* Ti8Cu3Te (space group C2/m): optB86b-vdW crystal density 6.07 g/cc, total density of states (TDOS) at E_F 0.80 per eV per atom
* PtSi2P4 (space group P2/m): r2SCAN+rVV10 crystal density 4.71 g/cc, signed distance to the hull of all other phases (positive above) 48 meV per atom, cohesion energy 4.67 eV/atom
* GdBi3O6 (space group Ia-3): r2SCAN+rVV10 crystal density 8.82 g/cc, signed distance to the hull of all other phases (positive above) 106 meV per atom, cohesion energy 4.77 eV/atom
* ScInSb2 (space group Pc): r2SCAN+rVV10 crystal density 5.64 g/cc, signed distance to the hull of all other phases (positive above) 53 meV per atom, cohesion energy 3.73 eV/atom, total density of states (TDOS) at E_F 0.14 per eV per atom
* TlRuO4 (space group P2): DFT (r2SCAN) crystal density 7.94 g/cc, signed distance to the hull of all other phases (positive above) 27 meV per atom, cohesion energy 4.22 eV/atom, total density of states (TDOS) at E_F 0.10 per eV per atom
* RhOSe (space group P21/c): r2SCAN+rVV10 crystal density 7.74 g/cc, signed distance to the hull of all other phases (positive above) 257 meV per atom, cohesion energy 4.30 eV/atom, total density of states (TDOS) at E_F 0.45 per eV per atom
* ZnIn2SnSb4 (space group P4/mmm): r2SCAN+rVV10 crystal density 7.01 g/cc, signed distance to the hull of all other phases (positive above) 198 meV per atom, cohesion energy 2.65 eV/atom, total density of states (TDOS) at E_F 0.55 per eV per atom
* Au5O(BO3) (space group C2/c): DFT (r2SCAN) crystal density 11.23 g/cc, signed distance to the hull of all other phases (positive above) 166 meV per atom, cohesion energy 4.00 eV/atom